Calculated properties

r2SCAN+rVV10//rev-vdW-DF2 predicts that cyclo[C(CH(CH2)2)CCHC(CH3)(O)CCH]_ad + O_ad → cyclo[C(CH(CH)(CH2))CCHC(CH3)(O)CCH]_ad + OH_ad on the (10-15) surface of Ru (remark: the same calculation in rev-vdW-DF2 missed its lab check) has an activation energy relative to the separately adsorbed reactants of 1.72 eV. optB88-vdW//rev-vdW-DF2 gives the surface step CH3OH* + Br* → CH3O* + HBr* on the (321) face of molybdenum (remark: the same calculation in rev-vdW-DF2 missed its lab check) an activation energy relative to the separately adsorbed reactants of 1.16 eV. rev-vdW-DF2 predicts that the surface step BH3* + Cl* → BH2* + HCl* on the (111) face of rhodium (remark: this method missed its lab check; probably too high; only an estimate, as no saddle converged) has an activation energy relative to the separately adsorbed reactants of 1.58 eV. rev-vdW-DF2 predicts that NH* + O* → OH* + N* on an Si-terminated NbSi2(10-12) slab (remark: this method missed its lab check; the surface itself rearranges) has an activation energy relative to the separately adsorbed reactants of 1.09 eV. optB88-vdW//rev-vdW-DF2 predicts that the step from cyclo[CH2CHCHCH2CHCHCHCH]* and O* (initial state) to cyclo[CH2CHCHCHCHCHCHCH]* and OH* (final state) on the Cu(111) facet (remark: the same calculation in rev-vdW-DF2 missed its lab check) has an activation energy relative to the separately adsorbed reactants of 0.28 eV. rev-vdW-DF2 gives the reaction Ir(hfac)* + H* → Ir* + Hhfac* on Ir(211) (Hhfac: hexafluoroacetylacetone (enol), hfac: hexafluoroacetylacetonate) (remark: this method missed its lab check; the saddle is only one stage's, and another may be higher; DFT didn't follow the whole path) an activation energy relative to the separately adsorbed reactants of 1.69 eV. optB88-vdW//rev-vdW-DF2 predicts that the reaction TiBr4* + SiCl3* → TiBr3* + SiBrCl3* on Si-terminated C49-TiSi2(021) (axes a < c < b) (remark: the same calculation in rev-vdW-DF2 missed its lab check; the path may rise further; only an estimate, as no saddle converged; further bonds break past the saddle; the top lies below the separated reactants or products) has an activation energy relative to the separately adsorbed reactants of -0.06 eV. r2SCAN+rVV10//rev-vdW-DF2 gives the reaction TaNF* + H* → TaN* + HF* on N-terminated ε-TaN(10-11) (remark: the same calculation in rev-vdW-DF2 missed its lab check; a reactant or product has no intact minimum) an activation energy relative to the separately adsorbed reactants of 4.00 eV.